Simulation summary

Within a mean-field microkinetic model on RPBE//rev-vdW-DF2 (worse than guessing on published processes), thermal ALD growth of Ir on Ir(111) with [(η⁵-C5H4Et)Ir(CO)2] in the first half-cycle and N<sub>2</sub>H<sub>4</sub> in the second (doses: 10 Pa for 2 s then 100 Pa for 10 s, with 5 s purges) (remark: this model missed its lab check; the precursor already loosens a ligand as it lands; the model has no sink for the precursor's carbon, so any that stays limits growth; unlimited, CVD-like growth from an endless supply of gas, with solid C favoured) is found to have a net areal density of Ir atoms added per cycle at 400 °C of 6.2 atoms/nm².